Calculated properties

formula & symmetry & case & method & remark & result \\
\hline
RbPb$_2$F$_5$ & I4/mmm & - & LDA & - & electron effective mass 0.46 mₑ \\
Zr$_2$IrCo & P4/mmm & - & PBEsol & - & density ρ 10.80 g/cm3; avg. NN distance r$_{NN}$ 2.789 Å; lattice parameter a 4.479 Å; c lattice constant 3.324 Å; average distance from the Zr site to its 8 nearest neighbors 2.789 Å \\
Hf$_3$PtCu$_2$Zn$_3$ & P-62m & - & PBEsol & - & formation energy per atom -0.39 eV/atom \\
delafossite copper(I) aluminate & R-3m & under uniaxial strain of +2% in the [0001] direction & HSE06 & - & theoretical E$_{gap}$ 3.28 eV \\
strontium metaniobate (SrNb$_2$O$_6$) & Pmma & - & PBEsol & - & electron effective mass 0.68 mₑ \\
La2ScAlO6 & C2/m & - & vdW-DF2 & - & hole effective mass (harmonic mean over directions) 1.554 mₑ \\
SnGe4SeTe4 & I4/mmm & - & PBEsol & - & formation energy per atom -0.15 eV/atom \\
FeCo$_4$Pt & P6/mmm & applied [0001]–[11-20] shear of +4.5% & r2SCAN+rVV10 & - & total magnetic moment per atom 1.80 Bohr magnetons per atom \\
Ca2Ti2SnO8 & C2/m & - & vdW-DF3-opt1 & - & volume 12.8 Å³ per atom \\
Sc$_2$InS & R3m & applied [0001]–[1-100] shear of +3.38% & N12 & - & density of states within about 0.2 eV of the Fermi energy 0.557 states/eV per atom; ⟨v$_F$⟩ 3.475 10⁵ m/s; energy relative to the unstrained structure 4.207 meV per atom; σ$_{shear}$ 1.998 GPa \\
Li$_2$MoS$_4$ & Fd-3m & - & PBEsol+DMFT & - & largest screened d-shell local moment in the paramagnetic phase 0.000 Bohr magnetons; largest unscreened (instantaneous) d-shell local moment 1.728 Bohr magnetons \\
Hf2Fe7 & C2/m & - & r2SCAN & - & density of states within about 0.2 eV of the Fermi energy 0.508 states/eV per atom; spin polarisation in the vicinity of the Fermi level -6.77 %; largest local spin magnetic moment μ$_{spin}$ 2.515 Bohr magnetons \\
La$_2$Mo$_2$C$_3$ & C2/m & - & PBEsol+DMFT & - & largest screened d-shell local moment in the paramagnetic phase 0.057 Bohr magnetons; largest unscreened (instantaneous) d-shell local moment 1.735 Bohr magnetons; mass enhancement m*/m 1.053 \\
Hf$_3$Ga$_2$ & P4/mbm & - & r2SCAN & - & volume 19.1 Å³ per atom \\
WZn$_6$ & Fm-3m & - & PET-OMAD-S (machine-learned potential) & - & B$_0$ 109 GPa \\
TaWIr$_6$ & P-6m2 & - & SevenNet-0 (machine-learned potential) & - & formation energy per atom -0.49 eV/atom \\
Ti$_4$VN$_4$ & I4/m & - & r2SCAN+rVV10 & - & density of states within about 0.2 eV of the Fermi energy 0.427 states/eV per atom \\
Ni$_4$BGe & P4/mmm & - & PBEsol & - & formation energy per atom -0.21 eV/atom \\
ScNiTiSi$_2$ & C2/m & - & PET-OMat-S (machine-learned potential) & without LO-TO splitting & highest-frequency Γ mode without LO–TO splitting 436 cm^-1 \\
CaBi$_2$HfO$_6$ & P-6m2 & - & HSE06 & - & theoretical minimum direct band gap 1.714 eV; median energy of optical excitations 7.061 eV \\
CrFe$_3$N$_4$ & Pc & - & MACE-MPA-0 (machine-learned potential) & - & B$_0$ 96 GPa \\
LaScWO$_6$ & P312 & lattice fixed to that of LaAlWO$_6$ & PBEsol & - & theoretical minimum direct band gap 3.500 eV \\
MnCoAl2 & P4/mmm & - & PBEsol & - & atomic orbital magnetic moment (most magnetic element) 0.020 Bohr magnetons \\
In$_4$PN$_2$Sb & I-4 & - & r2SCAN & - & formation energy per atom -0.05 eV/atom \\